First-principles data

* V3Fe5Zn2 (Cm): r²SCAN (remark: the magnetic order is undecided) largest atomic moment 2.66 μB, magnetisation 0.71 T, size of the spin polarisation at Fermi level 16 %
* Tb3V (Pnma): r²SCAN (remark: 4f moments left out) largest atomic moment 2.88 μB, magnetisation 0.00 T, size of the spin polarisation at Fermi level 0.00 %, lead of parallel spins over the best other order -20 meV per magnetic atom
* Zr2RuO6 (P21/c): r²SCAN largest atomic moment 1.02 μB, magnetisation 0.00 T, size of the spin polarisation at Fermi level 0.00 %, lead of parallel spins over the best other order -34 meV per magnetic atom
* orthoferrite TbFeO3: r²SCAN (remark: 4f moments left out) largest atomic moment 3.80 μB, magnetisation 0.00 T, lead of parallel spins over the best other order -283 meV per magnetic atom; vs observed: ordered moment = 8.6 μB (for Tb, 1.5 K), saturation magnetisation = 0.013697 T (weak ferromagnetism of canted antiferromagnet)
* Ni2P2O7 (C2/m): r²SCAN+U largest atomic moment 1.74 μB, magnetisation 0.00 T, lead of parallel spins over the best other order -4 meV per magnetic atom
* Sc2Mo3Mn4Ga3C6 (P-62m): r²SCAN largest atomic moment 2.87 μB, magnetisation 0.00 T, size of the spin polarisation at Fermi level 0.00 %, lead of parallel spins over the best other order -23 meV per magnetic atom
* FeCuAsI (Cm): r²SCAN+rVV10 largest atomic moment 3.13 μB, magnetisation 0.00 T
* VSi6C6HS2 (P3m1): r²SCAN largest atomic moment 1.24 μB, magnetisation 0.00 T, size of the spin polarisation at Fermi level 0.00 %, lead of parallel spins over the best other order -109 meV per magnetic atom